SevenNet-0 (machine-learned potential) run on NbZrCrN₃ [I4mm] (remark: not the ground state; without LO-TO splitting) finished: highest phonon wavenumber at q = 0 (without LO–TO splitting) = 510 1/cm
PBE run on delta2-molybdenum mononitride, +2% uniaxial strain along [1-100] finished: electronic density of states near the Fermi level (within about 0.2 eV) = 0.467 states/eV per atom, ⟨v_F⟩ = 6.847 10⁵ m/s
PBEsol run on rhombohedral perovskite caesium germanium bromide, +1.5% shear strain between [0001] and [11-20] finished: calculated E_gap = 0.48 eV
r2SCAN run on Cs2V5O13 [I4mm] finished: maximum local spin moment = 0.880 μB